DFT results

| Crystal | Theory | Remark | Result |
|---|---|---|---|
| decomposition of surface-bound CH3C(O)O to surface-bound CH2C(O)O and hydrogen adatom on Mo(321) | r²SCAN+rVV10//rev-vdW-DF2 | the same calculation in rev-vdW-DF2 missed its lab check | transition-state energy relative to the adsorbed reactant 0.82 eV |
| surface dissociation step C2H4* + * → CH2CH* + H* on Al/Rh-terminated RhAl(110) | r²SCAN+rVV10//rev-vdW-DF2 | the same calculation in rev-vdW-DF2 missed its lab check | transition-state energy relative to the adsorbed reactant 0.71 eV; transition-state level on the energy profile, with the gas-phase reactant as zero -0.57 eV |
| the reaction cyclo[C(CH2CH3)(SiI2)CHCHCHCH]* → cyclo[C(CH2CH3)(SiI)CHCHCHCH]* + I* on Ni-terminated δ-Ni2Si(100) (axes b < a < c) | rev-vdW-DF2 | this method missed its lab check | transition-state energy relative to the adsorbed reactant 0.18 eV |
| the reaction IrH(PF3)3* → Ir(PF3)3* + H* on Si-terminated IrSi(011) (axes b < a < c) | RPBE//rev-vdW-DF2 | - | transition-state energy relative to the adsorbed reactant 0.02 eV |
| the reaction SiH3N(C(CH3)(NCH3))(CH3)* → SiH2N(C(CH3)(NCH3))(CH3)* + H* on Ru(10-15) | rev-vdW-DF2 | this method missed its lab check; it probably has a faster way to split | transition-state energy relative to the adsorbed reactant 0.03 eV; transition-state level on the energy profile, with the gas-phase reactant as zero -4.67 eV |
| decomposition of adsorbed CH3C(CH)NC(CH3)(O)O to adsorbed CH3C(CH)N and adsorbed CH3C(O)O on the Cu(111) surface | RPBE//rev-vdW-DF2 | - | transition-state energy relative to the adsorbed reactant 0.31 eV |
| the reaction CH3CH* → CH3C* + H* on Ni(111) | r²SCAN+rVV10//rev-vdW-DF2 | the same calculation in rev-vdW-DF2 missed its lab check | transition-state energy relative to the adsorbed reactant 0.22 eV |
| AlH3(N(CH3)3)* → AlH2(N(CH3)3)* + H* on Al-terminated RuAl(100) | RPBE//rev-vdW-DF2 | - | transition-state energy relative to the adsorbed reactant 0.84 eV; transition-state level on the energy profile, with the gas-phase reactant as zero -0.44 eV |